Calculations on the gas-phase reaction YCp2(vinyl) → YCp2 + vinyl with a collision-limit estimate on r2SCAN-D4//PBE0-D3(BJ) (remark: not checked against measurements) yield an upper-limit estimate of log10(k∞ / s⁻¹) at T = 200 °C of -16.7, an upper-limit estimate of log10(k∞ / s⁻¹) at T = 300 °C of -10.5 and an upper-limit estimate of log10(k∞ / s⁻¹) at T = 400 °C of -6.2.
With a collision-limit estimate on CCSD(T)//PBE0-D3(BJ), we obtain for the gas-phase reaction [Ga(OH)]2 → 2 Ga(OH) (remark: not checked against measurements) an upper-limit estimate of log10(k∞ / s⁻¹) at T = 200 °C of 5.7, an upper-limit estimate of log10(k∞ / s⁻¹) at T = 300 °C of 7.8 and an upper-limit estimate of log10(k∞ / s⁻¹) at T = 400 °C of 9.3.
Calculations on the gas-phase reaction Ge(mmp)2 → Ge(mmp) + mmp (mmp: 1-methoxy-2-methyl-2-propoxo) with a collision-limit estimate on CCSD(T)//PBE0-D3(BJ) (remark: not checked against measurements) yield an upper-limit estimate of log10(k∞ / s⁻¹) at T = 200 °C of -24.0, an upper-limit estimate of log10(k∞ / s⁻¹) at T = 300 °C of -16.0 and an upper-limit estimate of log10(k∞ / s⁻¹) at T = 400 °C of -10.4.
Calculations on the gas-phase reaction WCl5(NH2) → WCl5 + NH2 with a collision-limit estimate on PBE0-D3(BJ) (remark: not checked against measurements; spin-orbit coupling is treated only roughly) yield an upper-limit estimate of log10(k∞ / s⁻¹) at T = 200 °C of -5.6, an upper-limit estimate of log10(k∞ / s⁻¹) at T = 300 °C of -1.5 and an upper-limit estimate of log10(k∞ / s⁻¹) at T = 400 °C of 1.5.
With a collision-limit estimate on r2SCAN-D4//PBE0-D3(BJ), we obtain for the gas-phase reaction TaI5 → TaI4 + I (remark: not checked against measurements) an upper-limit estimate of log10(k∞ / s⁻¹) at T = 200 °C of -3.3, an upper-limit estimate of log10(k∞ / s⁻¹) at T = 300 °C of 0.3 and an upper-limit estimate of log10(k∞ / s⁻¹) at T = 400 °C of 2.8.
Calculations on the gas-phase reaction WCl5(PH3) → WCl5 + PH3 with a collision-limit estimate on CCSD(T)//PBE0-D3(BJ) (remark: not checked against measurements; spin-orbit coupling is treated only roughly) yield an upper-limit estimate of log10(k∞ / s⁻¹) at T = 200 °C of 9.8, an upper-limit estimate of log10(k∞ / s⁻¹) at T = 300 °C of 11.0 and an upper-limit estimate of log10(k∞ / s⁻¹) at T = 400 °C of 11.8.
With a collision-limit estimate on ωB97M(2)//PBE0-D3(BJ), we obtain for the gas-phase reaction SiCl3(NH2) → SiCl3 + NH2 (remark: not checked against measurements) an upper-limit estimate of log10(k∞ / s⁻¹) at T = 200 °C of -33.2, an upper-limit estimate of log10(k∞ / s⁻¹) at T = 300 °C of -24.3 and an upper-limit estimate of log10(k∞ / s⁻¹) at T = 400 °C of -18.0.
Calculations on the gas-phase reaction GaH2(SH) → GaH2 + SH with a collision-limit estimate on CCSD(T)//PBE0-D3(BJ) (remark: not checked against measurements) yield an upper-limit estimate of log10(k∞ / s⁻¹) at T = 200 °C of -23.5, an upper-limit estimate of log10(k∞ / s⁻¹) at T = 300 °C of -16.4 and an upper-limit estimate of log10(k∞ / s⁻¹) at T = 400 °C of -11.4.
With a collision-limit estimate on PBE0-D3(BJ), we obtain for the gas-phase reaction Li(dmp) → Li + dmp (dmp: 3-dimethylaminopropyl) (remark: not checked against measurements) an upper-limit estimate of log10(k∞ / s⁻¹) at T = 200 °C of -7.1, an upper-limit estimate of log10(k∞ / s⁻¹) at T = 300 °C of -2.9 and an upper-limit estimate of log10(k∞ / s⁻¹) at T = 400 °C of 0.1.
With a collision-limit estimate on ωB97M-V//PBE0-D3(BJ), we obtain for the gas-phase reaction SnF2(OH)2 → SnF2(OH) + OH (remark: not checked against measurements) an upper-limit estimate of log10(k∞ / s⁻¹) at T = 200 °C of -21.5, an upper-limit estimate of log10(k∞ / s⁻¹) at T = 300 °C of -14.6 and an upper-limit estimate of log10(k∞ / s⁻¹) at T = 400 °C of -9.8.
With a collision-limit estimate on PBE0-D3(BJ), we obtain for the gas-phase reaction RuH2(PF3)4 → RuH(PF3)4 + H (remark: not checked against measurements) an upper-limit estimate of log10(k∞ / s⁻¹) at T = 200 °C of -17.1, an upper-limit estimate of log10(k∞ / s⁻¹) at T = 300 °C of -11.2 and an upper-limit estimate of log10(k∞ / s⁻¹) at T = 400 °C of -7.1.
Calculations on the gas-phase reaction SbCl3(OH2) → SbCl3 + H2O with a collision-limit estimate on r2SCAN-D4//PBE0-D3(BJ) (remark: not checked against measurements; a ligand is only loosely held) yield an upper-limit estimate of log10(k∞ / s⁻¹) at T = 200 °C of 12.9.